Crystal, Case, Theory, Remark, Result
decomposition of chemisorbed or physisorbed CH₃CHCH₃ to surface-bound CH₃CHCH₂ and H on N/Ti-terminated TiN(100), -, rev-vdW-DF2, -, "C-H bond length in the transition state (breaking bond) 1.77 Å; abs(ν_imag) at the TS, rigid slab 618 1/cm; net adsorbate charge at the transition state from Bader analysis -0.51 e; ΔZPE‡ (forward) -0.15 eV"
a-InGaZnO (In:Ga:Zn = 2:1:2), "O atom (bonded to 4 Zn; 3.50 Å from the defect) at an O vacancy holding one H (charge +1; as H on metal; the missing O was bonded to 1 Ga and 3 Zn; nearest metals Zn at 2.0 Å, Zn at 2.2 Å, Ga at 2.3 Å, Zn at 2.7 Å and Zn at 3.3 Å)", LAK on r2SCAN geometries, such values missed their lab check; a learned potential made the glass, ¹⁷O NMR quadrupolar coupling parameter C_Q -2.09 MHz